formula & space group & system & theory & remark & ω_max(Γ) [1/cm] & experiment \\
\hline
Rb₃AgTe & P6₃/m & - & r2SCAN & without LO-TO splitting & 168 & - \\
Al3BNP3 & Cm & at 4 GPa & HSE06 & without LO-TO splitting & 750 & - \\
CuInGa₄S₈ & P4̄2m & - & PET-OMAD-S (machine-learned potential) & without LO-TO splitting & 374 & - \\
rock salt thallium monochloride & - & - & LDA & without LO-TO splitting & 91 & TlCl (Pm-3m): zone-centre TO phonon 63 cm⁻¹ (infrared reflectivity oscillator fit) \\
Ba₂YZrO₆ & C2/m & under biaxial strain of +1.2% in the (001) plane & r2SCAN & without LO-TO splitting & 714 & - \\
IrPt₂Al₂ & P3̄m1 & - & PET-OMAD-S (machine-learned potential) & without LO-TO splitting & 366 & - \\
ordered Sn₀.₂Si₀.₃Ge₀.₅ & R3m & +0.75% shear, axes [0001] and [11̄00] & PBEsol & without LO-TO splitting & 381 & - \\
TiMoGe₂Si₂ & C2 & - & MACE-MPA-0 (machine-learned potential) & without LO-TO splitting & 335 & - \\